Calculated properties

Task: estimate the r2SCAN+rVV10, against HSE06's band edges result for Te on I's site in Ge3I4Br2 in Fdd2.
Answer: dopant acceptor level above the valence-band top 0.47 eV and defect's deepest level, from the nearer band edge 0.47 eV

Q: What does r2SCAN, against HSE06's band edges give for Mg on Sc's site in Ba3Sc4O9 in R-3?
A: The dopant acceptor level above the valence-band top is 0.74 eV and the defect's deepest level, from the nearer band edge is 0.74 eV.

Q: What does a hydrogen-like model (on r2SCAN's band mass) give for a Rb-for-Sr substitution in SrCu2O2 in I41/amd (remark: a hydrogen-like estimate)?
A: The dopant acceptor level above the valence-band top is 0.10 eV and the defect's deepest level, from the nearer band edge is 0.10 eV.

Task: estimate the r2SCAN, against HSE06's band edges result for Se on Br's site in Li4MgCd2ZnTe4Br4 in Pmc21.
Answer: dopant acceptor level above the valence-band top 0.16 eV and defect's deepest level, from the nearer band edge 0.16 eV

Q: What does r2SCAN+rVV10, against HSE06's band edges give for a Zr-for-Pa substitution in PaOI3 in C2/m?
A: The dopant acceptor level above the valence-band top is 0.60 eV and the defect's deepest level, from the nearer band edge is 0.60 eV.

Q: What does r2SCAN, against HSE06's band edges give for a Ga-for-Sn substitution in pyrochlore Lu2Sn2O7?
A: The dopant acceptor level above the valence-band top is 0.84 eV and the defect's deepest level, from the nearer band edge is 0.84 eV.

Q: What does r2SCAN, against HSE06's band edges give for Si on P's site in Ca2P2Se6 in P21/c?
A: The dopant acceptor level above the valence-band top is 0.63 eV and the defect's deepest level, from the nearer band edge is 0.63 eV.

Q: What does r2SCAN, against HSE06's band edges give for a Si-for-vanadium substitution in α-AgVO3 in C2/c?
A: The dopant acceptor level above the valence-band top is 1.04 eV and the defect's deepest level, from the nearer band edge is 1.04 eV.

Q: What does r2SCAN, against HSE06's band edges give for Zr on Ta's site in SnTa2O6 in C2/c?
A: The dopant acceptor level above the valence-band top is 0.61 eV and the defect's deepest level, from the nearer band edge is 0.61 eV.

Task: estimate the a hydrogen-like model (on r2SCAN's band mass) result for a P-for-S substitution in TlDyS2 in R-3m (remark: a hydrogen-like estimate; 4f levels left out).
Answer: dopant acceptor level above the valence-band top 0.01 eV and defect's deepest level, from the nearer band edge 0.01 eV

Q: What does r2SCAN+rVV10, against HSE06's band edges give for a Sb-for-Te substitution in CsNdTe2 in R-3m (remark: 4f levels left out)?
A: The dopant acceptor level above the valence-band top is 0.73 eV and the defect's deepest level, from the nearer band edge is 0.73 eV.

Task: estimate the r2SCAN, against HSE06's band edges result for a C-for-N substitution in Li3Ga7Ge6N16 in P63.
Answer: dopant acceptor level above the valence-band top 0.46 eV and defect's deepest level, from the nearer band edge 0.46 eV

Q: What does r2SCAN+rVV10, against HSE06's band edges give for a Te-for-I substitution in ZnGe2I6 in Fdd2?
A: The dopant acceptor level above the valence-band top is 0.74 eV and the defect's deepest level, from the nearer band edge is 0.74 eV.

Task: estimate the r2SCAN, against HSE06's band edges result for a Li-for-Mg substitution in Mg2ZnBeTe4 in I-4.
Answer: dopant acceptor level above the valence-band top 0.41 eV and defect's deepest level, from the nearer band edge 0.41 eV

Task: estimate the r2SCAN, against HSE06's band edges result for N on O's site in delafossite AgAlO2 in R-3m.
Answer: dopant acceptor level above the valence-band top 1.18 eV and defect's deepest level, from the nearer band edge 1.18 eV

Q: What does r2SCAN+rVV10, against HSE06's band edges give for a K-for-Ba substitution in Na9Ba10AgTe10F10 in P-4?
A: The dopant acceptor level above the valence-band top is 0.60 eV and the defect's deepest level, from the nearer band edge is 0.60 eV.

Q: What does r2SCAN, against HSE06's band edges give for Mg on Sc's site in Sr3Sc4O9 in R3?
A: The dopant acceptor level above the valence-band top is 0.92 eV and the defect's deepest level, from the nearer band edge is 0.92 eV.

Q: What does r2SCAN, against HSE06's band edges give for a Cs-for-Ba substitution in BaO in P63/mmc?
A: The dopant acceptor level above the valence-band top is 0.68 eV and the defect's deepest level, from the nearer band edge is 0.68 eV.

Q: What does r2SCAN, against HSE06's band edges give for a Sb-for-Te substitution in TeO3 in R-3c?
A: The dopant acceptor level above the valence-band top is 1.01 eV and the defect's deepest level, from the nearer band edge is 1.01 eV.

Task: estimate the r2SCAN, against HSE06's band edges result for N on O's site in KBa7V4O16TeI in P1.
Answer: dopant acceptor level above the valence-band top 1.21 eV and defect's deepest level, from the nearer band edge 1.21 eV